Computed values

ilmenite-type ZnTiO3 (No. 148), Ga_Zn center, 1 in 8 by hybrid DFT (HSE06) -> M_tot per cell 1 μ_B, largest local magnetic moment (spin contribution) 0.117 μ_B
rhombohedral ScBi2InO6 (No. 146), Sn_Bi center (site 2 of 2), 1 in 8 by DFT (LDA) -> M_tot per cell 1 μ_B, largest local magnetic moment (spin contribution) 0.508 μ_B
hexagonal Rb2NaP (No. 194), V_Rb[0] center, 32-atom cell by DFT (LDA) (remark: doubtful) -> M_tot per cell 0.395 μ_B, largest local magnetic moment (spin contribution) 0.021 μ_B
MnCo4Ga3 (R-3m), neutral Mn vacancy, 32-atom cell by DFT (r2SCAN) (remark: doubtful) -> M_tot per cell 22.55 μ_B
B-Nb2O5 (No. 15), Ge_Nb center, 1 in 8 by optB86b-vdW -> M_tot per cell 1 μ_B, largest local magnetic moment (spin contribution) 0.563 μ_B
monoclinic H4FeO2Br2 (No. 12), V_O[0] center, 36-atom cell by PBEsol+SOC -> M_tot per cell 15.99 μ_B, largest local magnetic moment (spin contribution) 3.544 μ_B, largest single-atom μ_orb (magnitude) 0.121 μ_B
rhombohedral MgCd5S2Se4 (No. 146), In_Cd center (next to 1 S and 3 Se), 1 in 10 by hybrid DFT (HSE06) (remark: doubtful) -> M_tot per cell 0.500 μ_B, largest local magnetic moment (spin contribution) 0.155 μ_B
rhombohedral Sr2TlSbO6 (No. 148), V_Sr[0] center, 30-atom cell by DFT (LDA) (remark: doubtful: the moment doesn't fit the electron count, so bands are partly filled on this k-mesh) -> M_tot per cell 1.829 μ_B, largest local magnetic moment (spin contribution) 0.256 μ_B
Ag2IrF6 (P-31m), Pb substituting for Ag, 1 in 6 by HISS -> M_tot per cell 2 μ_B, largest local magnetic moment (spin contribution) 0.434 μ_B
2H delafossite CuAlO2, Ta_Cu center, 25% Ta by DFT (r2SCAN) (remark: doubtful) -> M_tot per cell 0.380 μ_B
SiBiTe3, Ge_Bi center in a sheet, 1 in 6 by DFT (r2SCAN) (remark: doubtful) -> M_tot per cell 0.500 μ_B, largest local magnetic moment (spin contribution) 0.055 μ_B
tetragonal Nb4Co5Sb5 (No. 82), Sb_Co[0] center (7-fold site), 28-atom cell by rev-vdW-DF2 (remark: doubtful: the moment doesn't fit the electron count, so bands are partly filled on this k-mesh) -> M_tot per cell 0.738 μ_B, largest local magnetic moment (spin contribution) 0.173 μ_B
BaMg2S3 (Immm), neutral Mg vacancy, 30-atom cell by DFT (LDA) -> M_tot per cell 0.002 μ_B, largest local magnetic moment (spin contribution) 0.000 μ_B
AgTaCl6 (R-3), Ni substituting for Ag, 1 in 4 by DFT-PBEsol -> M_tot per cell 1.001 μ_B, largest local magnetic moment (spin contribution) 1.147 μ_B
trigonal Rb3NaW2O8 (No. 164), Cl_O center (2-fold site), 1 in 24 by DFT (r2SCAN) -> M_tot per cell 1 μ_B
NaFeGe2O6 pyroxene, V_O[0] center (2-fold site), 40-atom cell by DFT (r2SCAN) (remark: not the ground state) -> M_tot per cell 20 μ_B, largest local magnetic moment (spin contribution) 4.050 μ_B
orthorhombic BaLa2Te4 (No. 63), Bi_Te center (next to 2 Ba and 2 La), 1 in 16 by DFT-PBEsol -> M_tot per cell 1 μ_B, largest local magnetic moment (spin contribution) 0.395 μ_B
monoclinic Hf2ZrTiO8 (No. 6), N_O center (site 7 of 8), 6.25% N by AM05 -> M_tot per cell 1 μ_B, largest local magnetic moment (spin contribution) 0.523 μ_B
tetragonal ScGe2TaO8 (No. 119), V_Ge[0] center (site 1 of 2), 24-atom cell by DFT (LDA) -> M_tot per cell 4 μ_B
wurtzite MgTe, Ge_Te center, 1 in 18 by hybrid DFT (HSE06) -> M_tot per cell 2 μ_B, largest local magnetic moment (spin contribution) 0.733 μ_B
chalcopyrite AgAlS2, Lu_Ag center, 1 in 8 by DFT (r2SCAN) (remark: doubtful) -> M_tot per cell 1.607 μ_B, largest local magnetic moment (spin contribution) 0.387 μ_B
orthorhombic TeOF2 (No. 29), N_O center, 25% N by optB88-vdW -> M_tot per cell 1 μ_B, largest local magnetic moment (spin contribution) 0.558 μ_B
tetragonal Sr2CoO2Br2 (No. 139), Cl_O center, 1 in 10 by HISS -> M_tot per cell 14 μ_B, largest local magnetic moment (spin contribution) 2.645 μ_B
triclinic In3Al3P4Sb2 (No. 1), Sb_i[0] center, 48-atom cell by AM05 (remark: doubtful) -> M_tot per cell 0.247 μ_B, largest local magnetic moment (spin contribution) 0.036 μ_B